DFT results

3C-SiC (space group F-43m), vacancy of Si next to interstitial H, 3C polytype, charge 0, spin 3/2, about C3v symmetry, nucleus: Si with 4 C at 1.85 to 1.90 Å, 1.85 Å from the atom with the most spin, mean of 3 alike / PBEsol on HSE06 geometries (remark: a state with opposed spins is lower; not HSE06's ground state) / N↑ − N↓ in the atom's Voronoi cell: 0.015 electrons
monoclinic HfO2 (space group P21/c), vacancy of Hf next to a vacancy of O, charge -3, spin 1/2, on the O site with 3 Hf at a mean 2.08 Å, about C1 symmetry, nucleus: Hf with 6 O at 2.03 to 2.23 Å, with the most spin / hybrid DFT (HSE06) / N↑ − N↓ in the atom's Voronoi cell: 0.382 electrons / site-projected net spin of s character (PAW sphere): 0.008 electrons / site-projected net spin of p character (PAW sphere): 0.010 electrons / integrated d spin density inside the atomic PAW sphere: 0.183 electrons
HfSiO4 (space group I41/amd), vacancy of Hf, charge -3, spin 1/2, about Cs symmetry, nucleus: Si with 4 O at 1.60 to 1.69 Å, 1.69 Å from the atom with the most spin / hybrid DFT (HSE06) (remark: this charge is never the stable one) / N↑ − N↓ in the atom's Voronoi cell: -0.004 electrons / site-projected net spin of s character (PAW sphere): -0.004 electrons / site-projected net spin of p character (PAW sphere): -0.009 electrons / integrated d spin density inside the atomic PAW sphere: 0.003 electrons
Si, W_i, charge +1, spin 1/2, about C3v symmetry, nucleus: Si with 4 Si at 2.35 to 2.36 Å, 6.09 Å from the atom with the most spin, mean of 6 alike / DD-PBE0 on HSE06 geometries (remark: sensitive to the k-mesh) / N↑ − N↓ in the atom's Voronoi cell: 0.005 electrons
alpha-quartz SiO2 (space group P3_221), C_i, charge -1, spin 1/2, about C1 symmetry, nucleus: Si with 3 O at 1.62 to 1.63 Å and 1 C at 1.81 Å, 1.81 Å from the atom with the most spin, mean of 2 alike / r2SCAN on HSE06 geometries / N↑ − N↓ in the atom's Voronoi cell: 0.032 electrons
β-Si3N4 (space group P63/m), B on Si's site next to P on Si's site, charge -1, spin 1/2, about C1 symmetry, nucleus: Si with 4 N at 1.72 to 1.74 Å, 3.15 Å from the atom with the most spin / hybrid DFT (HSE06) (remark: this charge is never the stable one) / N↑ − N↓ in the atom's Voronoi cell: 0.027 electrons / site-projected net spin of s character (PAW sphere): 0.009 electrons / site-projected net spin of p character (PAW sphere): 0.013 electrons / integrated d spin density inside the atomic PAW sphere: 0.002 electrons
zinc-blende Si0.5Ge0.5 (space group F-43m), B_Ge-V_Si complex, an ordered alloy, charge 0, spin 1/2, about Cs symmetry, nucleus: Ge with 3 Si at 2.39 to 2.40 Å, with the most spin / hybrid DFT (HSE06) / N↑ − N↓ in the atom's Voronoi cell: 0.452 electrons / site-projected net spin of s character (PAW sphere): 0.046 electrons / site-projected net spin of p character (PAW sphere): 0.204 electrons / integrated d spin density inside the atomic PAW sphere: -0.001 electrons
InGaZnO4 (space group P2/m), Al_Ga-F_i complex, Ga and Zn ordered in rows, charge +2, spin 3/2, about C1 symmetry, nucleus: In with 6 O at 2.13 to 2.27 Å, 3.31 Å from the atom with the most spin / r2SCAN on HSE06 geometries / N↑ − N↓ in the atom's Voronoi cell: -0.001 electrons
zinc-blende GaP (space group F-43m), vacancy of Ga next to a vacancy of P, charge -3, spin 1/2, about Cs symmetry, nucleus: Ga with 3 P at 2.42 to 2.53 Å and 1 Ga at 2.82 Å, 3.46 Å from the atom with the most spin, mean of 2 alike / hybrid DFT (HSE06) / N↑ − N↓ in the atom's Voronoi cell: 0.052 electrons / site-projected net spin of s character (PAW sphere): 0.016 electrons / site-projected net spin of p character (PAW sphere): 0.011 electrons / integrated d spin density inside the atomic PAW sphere: 0.010 electrons
AlN, C_Al, charge 0, spin 1/2, about Cs symmetry, nucleus: Al with 4 N at 1.87 to 1.94 Å, 2.76 Å from the atom with the most spin, mean of 2 alike / r2SCAN on HSE06 geometries / N↑ − N↓ in the atom's Voronoi cell: 0.010 electrons